According to r2SCAN+rVV10, tetrakis(dimethylamido)hafnium adsorbed on a full inhibitor layer of 1-hexyne (bound by BuCCH + OH* → C6H9* + H2O; 5.0 per nm²) on amorphous HfO2 surface with an OH density of 6.7 nm⁻² (in-plane cell area 1.19 nm²) (remark: not checked against measurements; one patch of a glass that a learned potential made) has an energy change on adsorption of the intact molecule (negative if bound) of -0.79 eV.
At the r2SCAN+rVV10 level, H2O adsorbed on a full inhibitor layer of butyl(dimethylamino)dimethylsilane (bound by SiMe2(nBu)(NMe2) → SiC8H20N* + ½ H2; 2.0 per nm²) on bare (110) face of tungsten (in-plane cell area 1.48 nm²) (remark: this method missed its lab check on layers' densities and losses) shows an energy change on adsorption of the intact molecule (negative if bound) of -0.25 eV.
According to rev-vdW-DF2//r2SCAN+rVV10, bis(ethylcyclopentadienyl)ruthenium adsorbed on a full inhibitor layer of CF3C2H4SH (bound by CF3C2H4SH → C3H4SF3* + ½ H2; 5.6 per nm²), less one molecule per cell, on clean (100)-oriented TiN surface (in-plane cell area 1.78 nm²) (remark: not checked against measurements) has an energy change on adsorption of the intact molecule (negative if bound) of -0.61 eV.
According to optB88-vdW//r2SCAN+rVV10, tricarbonyl(trimethylenemethane)ruthenium adsorbed on a full inhibitor layer of phenol (bound by phenol + OH* → C6H5O* + H2O; 4.1 per nm²) on amorphous SiO2 surface with an OH density of 4.1 nm⁻² (in-plane cell area 1.45 nm²) (remark: not checked against measurements; one patch of a glass that a learned potential made; the slab has a lower form) has an energy change on adsorption of the intact molecule (negative if bound) of -0.73 eV.
At the rev-vdW-DF2//r2SCAN+rVV10 level, tetrakis(dimethylamido)hafnium adsorbed on a full inhibitor layer of 1-octanethiol (bound by OctSH → C8H17S* + ½ H2; 5.7 per nm²) on bare (0001) face of ruthenium (in-plane cell area 1.57 nm²) (remark: not checked against measurements) shows an energy change on adsorption of the intact molecule (negative if bound) of -0.44 eV.
At the r2SCAN+rVV10 level, HfCl4 adsorbed on a full inhibitor layer of butanethiol (bound by BuSH → C4H9S* + ½ H2; 5.6 per nm²), less one molecule per cell, on bare (110) face of copper (in-plane cell area 1.08 nm²) (remark: not checked against measurements) shows an energy change on adsorption of the intact molecule (negative if bound) of -0.49 eV.
According to HSE06-D3(BJ)//r2SCAN+rVV10, tricarbonyl(trimethylenemethane)ruthenium adsorbed on a full inhibitor layer of aniline (bound by aniline → C6H6N* + H*; 2.7 per nm²), less one molecule per cell, on bare amorphous Al2O3 (1.11 nm² cell) (remark: not checked against measurements; one patch of a glass that a learned potential made) has an energy change on adsorption of the intact molecule (negative if bound) of -1.08 eV.